Computed values

With r2SCAN+U, we obtain for Ni$_2$Co(PO$_4$)$_2$ (space group P2$_1$) a mass density of 4.31 g/cm^3 and a decomposition energy (negative if stable) of 2 meV per atom.
With r2SCAN+rVV10, we obtain for MgAg3Sn (space group R-3m) a mass density of 8.34 g/cm^3, a cohesive energy (E$_{coh}$) of 3.01 eV atom⁻¹ and a density of states at the Fermi energy of 0.21 per eV per atom.
Calculations on MnRh6Zn5 (space group Cmmm) with DFT (r2SCAN) yield a mass density of 10.34 g/cm^3, a decomposition energy (negative if stable) of -3 meV per atom, a cohesive energy (E$_{coh}$) of 4.03 eV atom⁻¹ and a density of states at the Fermi energy of 0.54 per eV per atom.
Calculations on HfSnO$_3$ (space group Amm2) with r2SCAN+rVV10 yield a mass density of 8.14 g/cm^3, a decomposition energy (negative if stable) of 182 meV per atom and a cohesive energy (E$_{coh}$) of 6.46 eV atom⁻¹.
With DFT (r2SCAN), we obtain for LuTiTaO$_6$ (space group P2$_1$/c) a mass density of 8.04 g/cm^3, a decomposition energy (negative if stable) of 18 meV per atom and a cohesive energy (E$_{coh}$) of 7.23 eV atom⁻¹.
With r2SCAN+rVV10, we obtain for TaCoSi (space group Pnma) a mass density of 11.45 g/cm^3, a cohesive energy (E$_{coh}$) of 6.74 eV atom⁻¹ and a density of states at the Fermi energy of 0.215 per eV per atom.
With DFT (r2SCAN), we obtain for Cu2Ga2SeS3 (space group C2) a mass density of 4.74 g/cm^3, a decomposition energy (negative if stable) of 5 meV per atom and a cohesive energy (E$_{coh}$) of 3.78 eV atom⁻¹.
With DFT (r2SCAN), we obtain for YHf$_3$N$_4$ (space group C2/m) a mass density of 11.58 g/cm^3, a decomposition energy (negative if stable) of 34 meV per atom, a cohesive energy (E$_{coh}$) of 7.21 eV atom⁻¹ and a density of states at the Fermi energy of 0.27 per eV per atom.